Computed values

compound  space group  case  method  remark  result
FeIrB  #43  point defect C_{i}×, supercell size: 24 atoms  HSE06  -  near-Fermi-level density of states (DOS, window half-width ≈ 0.4 eV) 0.234 states/eV per atom; spin polarization near the Fermi level -19.77 %; net μ_spin per cell 22.65 Bohr magnetons; largest local magnetic moment (spin contribution) 3.221 Bohr magnetons
TcCl3  C2/m  -  r²SCAN+D3(BJ)  -  cell length a 6.057 Å; unit-cell parameter b 9.486 Å; cell length c 6.255 Å; volumetric mass density 3.952 g/cc; average nearest-neighbor distance 2.360 Å; lattice angle β of the conventional cell 107.2 degrees
Heusler Co2FeSi  -  point defect Pt_{Co}, substituted fraction x = 1/16  r2SCAN  -  spin polarization near the Fermi level -44.60 %; net μ_spin per cell 48.16 Bohr magnetons; largest local magnetic moment (spin contribution) 3.164 Bohr magnetons
Ti10ZnSb5  #5  -  HSE06  doubtful: the average over energy may be far from the value at the Fermi level itself, and can even change the other way  near-Fermi-level density of states (DOS, window half-width ≈ 0.4 eV) 0.575 states/eV per atom